formula; system; functional; remark; Hf 4f7/2 BE (vs. E_vac of the adsorbate-free surface, one-point calibration to experiment) [eV]
HfO2(-111) (monoclinic, clean surface); "surface Hf atom (bonded to 6 O, and to N of the adsorbate; 0.8 Å below the adsorbate-free surface's top heavy atom; one of 2 alike) beside intact adsorbed Hf(NEtMe)4, adsorbate coverage of 0.76 per nm²"; HSE06 ΔSCF on r2SCAN+rVV10 geometries; "its lab check passed, but had no case like this; its calibration, in a metal, may not carry over; less sure for a transition metal in a compound"; 21.30
α-cristobalite SiO2(101) with 4.9 single silanols per nm²; "Hf atom (in C7H11HfN; bonded to N and 5 C, and to 2 O of the surface) of the adsorbed product of the step O-Hf(C5H5)(NMe2)2* + H → O-Hf(C5H5)(NMe2)* + HNMe2 (earlier: HfCp(NMe2)3 binds at O-H and loses NMe2 as HNMe2), coverage 0.61 per nm²"; PBEsol ΔSCF on r2SCAN+rVV10 geometries; "its lab check passed, but had no case like this; its calibration, in a metal, may not carry over; the product may have lower forms; about the mean of a spin-split line; less sure for a transition metal in a compound"; 20.62